formula & symmetry & case & experiment & theory & remark & result \\
\hline
Zr$_3$S$_4$SeTe & P3m1, no. 156 & - & - & r2SCAN+D3(BJ) & - & DOS near E$_F$ (about ±0.2 eV) 0.194 states/eV per atom \\
VCrB$_2$ & Amm2, no. 38 & - & - & GGA-PBEsol & - & DOS near E$_F$ (about ±0.2 eV) 0.551 states/eV per atom; average Fermi velocity 3.484 10⁵ m/s \\
NbTiPt$_2$S$_8$ & C2/m, no. 12 & - & - & rev-vdW-DF2 & doubtful: it includes the strain energy of another functional's geometry & ΔH$_f$ -0.9 eV atom⁻¹ \\
zinc monoselenide (ZnSe) & R3m, no. 160 & (0001) biaxial strain, ε = +1.5% & unstrained ZnSe (F-43m): hole mass 0.6 m_e (density-of-states) & GGA-PBEsol & - & hole effective mass (harmonic mean over directions) 0.224 mₑ; strain energy 3.775 meV/atom; average in-plane normal stress (+ tensile, − compressive) 1.900 GPa \\
Ti2WSi3C6 & P3m1 & on the lattice of Hf2WSi3C6 & - & r²SCAN & - & nearest-neighbor distance averaged over all atoms 1.973 Å; average distance from the Ti site to its 4 nearest neighbors 2.067 Å \\
KInP$_2$S$_7$ & C2, no. 5 & - & - & r2SCAN+D3(BJ) & - & electron effective mass m* 1.72 mₑ \\
Be$_4$ZnTe$_5$ & R-3m, no. 166 & - & - & GGA-PBEsol & - & DOS near E$_F$ (about ±0.2 eV) 0.326 states/eV per atom \\
RhAl5Ir3 & Imm2 & - & - & r²SCAN & - & DOS near E$_F$ (about ±0.2 eV) 0.389 states/eV per atom \\
C$_8$H$_{12}$P$_4$ & P-1, no. 2 & at 1.5 gigapascals & - & rVV10 & doubtful & hole effective mass (harmonic mean over directions) 1.173 mₑ \\
CdHg$_3$Zn$_4$Se$_8$ & P3m1, no. 156 & - & - & r2SCANh & - & volume 26 Å³ per atom \\
TaNbAu$_6$Zn$_4$ & P4/mmm, no. 123 & at 15 gigapascals & - & r²SCAN & - & dilatation ΔV/V -7.624 % \\
Ti$_4$O$_5$ & I4/m, no. 87 & (100) biaxial strain, ε = +1% & - & MS-B86bl & - & volume 10 Å³ per atom \\